Simulation summary

YHfIr<sub>2</sub> (P4/mmm) by DFT (r2SCAN) => resistivity times mean free path, ρλ (in the basal plane) 20.10 10⁻¹⁶ Ω m², resistivity times mean free path, ρλ (along c) 8.320 10⁻¹⁶ Ω m²
gold (Au), +1.5% uniaxial strain along [111], other dimensions held by WC => resistivity times mean free path, ρλ (in the basal plane) 8.490 10⁻¹⁶ Ω m², resistivity times mean free path, ρλ (along c) 8.582 10⁻¹⁶ Ω m², energy relative to the unstrained cell 1.833 meV/atom, uniaxial stress, positive in tension 2.614 GPa